Calculated properties

Ba₃PtZrS₆ (space group Cc, monoclinic) by r2SCAN -> energy of formation -1.94 eV per atom
Rb₂K₅Li₅Ba₅Zn₆GeF₃₆ (space group Cm, monoclinic) by r2SCAN -> calculated band gap 4.52 eV
RhPd₅ (space group P-3m1, trigonal) by r2SCAN -> net moment 0.54 μB per atom
Zr₄In₂C₃Bi₂ (space group P-3m1, trigonal) by r2SCAN+rVV10 -> volume 19.9 Å³ per atom
CuZn₂AlTe₄ (space group I-42m, tetragonal) by r2SCAN -> density 5.43 g/cm³, energy above competing phases 0 meV/atom, cohesive energy 2.94 eV/atom
NbTcO₆ (space group P-42₁m, tetragonal) by r2SCAN+rVV10 -> energy of formation -2.04 eV per atom
(10-12) VRe₂N₂ surface (space group P6₃/mmc, hexagonal) by r2SCAN -> work function 4.74 eV
(100) NdTaO₄ surface (space group P2₁/c, monoclinic), atoms: as cut by r2SCAN (remark: 4f levels left out) -> semilocal ionisation energy 5.16 eV, semilocal electron affinity 1.04 eV